Computed values

Compound  System  Method  Remark  Result
bare TiN(100) surface  Cl atom (bonded to Mo, and to Ti of the surface; one of 3 alike) of intact adsorbed MoOCl4, adsorbed at a surface density of 0.86 × 10¹⁴ per cm²  PBEsol ΔSCF on r2SCAN+rVV10 geometries  not checked against measurements; partly dissociated, with a bond stretched by over 18%; may be in another magnetic state  Cl 2p3/2 binding energy shift relative to Cl bonded to Mo in gas-phase MoOCl4 (work function of the adsorbate-free surface added) -4.22 eV
bare anatase-phase TiO2 (101) substrate  Cl atom (in Cl3Si; bonded to Si, and to Ti of the surface; one of 2 alike) of reacted SiCl4 (split into Cl3Si (on O and Ti) and Cl (on Ti)), adsorbed at a surface density of 0.86 × 10¹⁴ per cm²  r2SCAN ΔSCF on r2SCAN+rVV10 geometries  not checked against measurements; other products may be lower  Cl 2p3/2 XPS chemical shift referenced to the Cl atom bonded to Si in the free SiCl4 molecule -1.10 eV; Cl 2p3/2 BE shift, initial-state part (reference: Cl bonded to Si in gas-phase SiCl4) 0.32 eV; Cl 2p3/2 core-level shift minus its initial-state part, relative to Cl bonded to Si in gas-phase SiCl4 -1.42 eV
bare Au(111)  Cl atom (in Cl3Ti; bonded to Ti; one of 3 alike) of the adsorbed product of the step TiCl4 → TiCl3* + Cl*, coverage 0.86 per nm²  r2SCAN ΔSCF on r2SCAN+rVV10 geometries  not checked against measurements; the real surface's full reconstruction is left out; the product may have lower forms  Cl 2p3/2 binding energy shift relative to Cl bonded to Ti in gas-phase TiCl4 (work function of the adsorbate-free surface added) -2.64 eV; Cl 2p3/2 BE shift, initial-state part (adsorbate-free surface WF added, reference: Cl bonded to Ti in gas-phase TiCl4) -0.30 eV; Cl 2p3/2 BE shift due to final-state effects, referenced to Cl bound to Ti in TiCl4 vapor (WF of the adsorbate-free surface added to the BE) -2.34 eV
β-Si3N4(0001) (6.0 NH2/nm², 6.0 NH/nm²)  Cl atom (in a molecule with no bond to the surface; bonded to Cl) of intact adsorbed Cl2, adsorbed at a surface density of 0.67 × 10¹⁴ per cm²  r2SCAN ΔSCF on r2SCAN+rVV10 geometries  not checked against measurements; less sure, as electrons probably drifted into a level that the hole pulls down; a charge-transfer final state, so the main line may lie higher  BE(Cl 2p3/2) − BE(Cl 2p3/2, Cl bonded to Cl in Cl2 gas) -5.59 eV; final-state contribution to the Cl 2p3/2 core-level shift relative to Cl bonded to Cl in gas-phase Cl2 -2.63 eV
a-Si2N2O with 1.7 NH2/nm², 3.4 OH/nm² and 3.4 NH/nm²  Cl atom (bonded to Zr; one of 4 alike) of intact adsorbed ZrCl4, adsorbed at a surface density of 0.85 × 10¹⁴ per cm²  r2SCAN ΔSCF on r2SCAN+rVV10 geometries  not checked against measurements; one small patch, and a learned potential made the glass; the surface is metastable, as it has a lower form  Cl 2p3/2 XPS chemical shift referenced to the Cl atom bonded to Zr in the free ZrCl4 molecule -2.37 eV; Cl 2p3/2 BE shift, initial-state part (reference: Cl bonded to Zr in gas-phase ZrCl4) -1.50 eV; Cl 2p3/2 core-level shift minus its initial-state part, relative to Cl bonded to Zr in gas-phase ZrCl4 -0.87 eV
fluorinated w-ZnO(10-10), 11.9 F nm⁻²  Cl atom (in Cl3Zr; bonded to Zr, and to 2 Zn of the surface) of reacted ZrCl4 (split into Cl3F2Zr (with F2 from the slab, on O and Zn) and Cl (on Zn)), adsorbed at a surface density of 0.75 × 10¹⁴ per cm²  HSE06 ΔSCF on r2SCAN+rVV10 geometries  not checked against measurements; the surface is metastable, as it has a lower form; other products may be lower  Cl 2p3/2 XPS chemical shift referenced to the Cl atom bonded to Zr in the free ZrCl4 molecule -0.01 eV
bare Si(111), with adatoms and rest atoms (2×2)  Cl atom (in Cl3Zr; bonded to Zr; one of 3 alike) of reacted ZrCl4 (split into Cl3Zr (on Si) and Cl (on Si)), coverage 0.65 per nm²  HSE06 ΔSCF on r2SCAN+rVV10 geometries  not checked against measurements; the real surface's full reconstruction is left out; other products may be lower  Cl 2p3/2 XPS chemical shift referenced to the Cl atom bonded to Zr in the free ZrCl4 molecule -2.61 eV
bare RuAl(110) surface  Cl atom (bonded to Nb, and to Ru of the surface; one of 4 alike) of intact adsorbed NbCl5, adsorbed at a surface density of 1.00 × 10¹⁴ per cm²  RPBE ΔSCF on r2SCAN+rVV10 geometries  not checked against measurements; at best metastable, as a reacted form is lower  ΔEB(Cl 2p3/2) + Φ(adsorbate-free surface), relative to the average over 5 Cl bonded to Nb in gaseous NbCl5 -2.54 eV
am-HfO2 with a surface F concentration of 6.7 at./nm²  Cl atom (bonded to Al, and to Hf of the surface; one of 2 alike) of intact adsorbed AlCl3, adsorbed at a surface density of 0.84 × 10¹⁴ per cm²  PBEsol ΔSCF on r2SCAN+rVV10 geometries  not checked against measurements; one small patch, and a learned potential made the glass; the surface is metastable, as it has a lower form  Cl 2p3/2 XPS chemical shift referenced to the Cl atom bonded to Al in the free AlCl3 molecule -0.58 eV
α-cristobalite SiO2(101) slab terminated by 2.4 Me3SiO and 2.4 OH groups per nm² of surface  Cl atom (bonded to Sn; Cl-Sn 2.33 Å; one of 3 alike) of intact adsorbed SnCl4, adsorbed at a surface density of 0.61 × 10¹⁴ per cm²  r2SCAN ΔSCF on r2SCAN+rVV10 geometries  not checked against measurements; one of several forms of this termination  Cl 2p3/2 XPS chemical shift referenced to the Cl atom bonded to Sn in the free SnCl4 molecule -1.83 eV; Cl 2p3/2 BE shift, initial-state part (reference: Cl bonded to Sn in gas-phase SnCl4) -0.87 eV; Cl 2p3/2 core-level shift minus its initial-state part, relative to Cl bonded to Sn in gas-phase SnCl4 -0.96 eV
bare GaAs(110)  Cl atom (bonded to Cl, and to Ga of the surface) of intact adsorbed Cl2, coverage 0.74 per nm²  HSE06 ΔSCF on r2SCAN+rVV10 geometries  not checked against measurements; at best metastable, as a reacted form is lower; less sure, as electrons probably drifted into a level that the hole pulls down  BE(Cl 2p3/2) − BE(Cl 2p3/2, Cl bonded to Cl in Cl2 gas) -3.87 eV
Si0.5Ge0.5(100)-p(2×2) (clean, asymmetric-dimer model)  Cl atom (bonded to Zr; one of 2 alike) of intact adsorbed ZrCl4, adsorbed at a surface density of 0.82 × 10¹⁴ per cm²  HSE06 ΔSCF on r2SCAN+rVV10 geometries  not checked against measurements; one random arrangement of the alloy  Cl 2p3/2 XPS chemical shift referenced to the Cl atom bonded to Zr in the free ZrCl4 molecule -2.61 eV